Calculated properties

GGA-PBEsol gives LaAgAl6 in P4/mmm an electrical resistivity at 300 K of 25.8 uOhm cm.